Task: estimate the r²SCAN result for SrW3 (P21/m).
Answer: calculated band gap 0.00 eV

Task: estimate the HSE result for Ag2HgZnF4 (I-42m).
Answer: calculated band gap 2.53 eV

Q: What does r²SCAN give for ZnGeC (P1) (without spin polarization)?
A: The calculated band gap is 0.00 eV.

Task: estimate the r²SCAN result for GaMo3O6 (P-1).
Answer: calculated band gap 0.24 eV

Task: estimate the r²SCAN+rVV10 result for BeGaSiP3 (C2).
Answer: calculated band gap 1.31 eV

Q: What does r²SCAN give for CaCrC (P63/mmc)?
A: The calculated band gap is 0.00 eV.

Task: estimate the r²SCAN+rVV10 result for Bi2SnTe5 (P4/mmm).
Answer: calculated band gap 0.00 eV

Q: What does HSE give for Cs2PtH6 (Fm-3m)?
A: The calculated band gap is 4.89 eV.

Q: What does HSE give for Sr2C2S (R-3m)?
A: The calculated band gap is 3.77 eV.

Task: estimate the r²SCAN+rVV10 result for MgPNS2 (R-3).
Answer: calculated band gap 3.02 eV

Q: What does r²SCAN give for CoPt (P63/mmc)?
A: The calculated band gap is 0.00 eV.
When CoPt (P4/mmm) is measured, the band gap is 0 eV (metallic, no gap).

Task: estimate the HSE result for calcite-type AlBO3.
Answer: calculated band gap 7.95 eV

Q: What does r²SCAN give for Ba2AgSbO5 (Cmcm)?
A: The calculated band gap is 0.89 eV.

Q: What does r²SCAN give for Ge3O5 (P21/c)?
A: The calculated band gap is 2.50 eV.

Task: estimate the r²SCAN+U result for Rb3LiMn2ScF11 (P4/nmm).
Answer: calculated band gap 3.76 eV

Q: What does r²SCAN give for Na2HfSiO5 (P21/c) (no spin)?
A: The calculated band gap is 4.73 eV.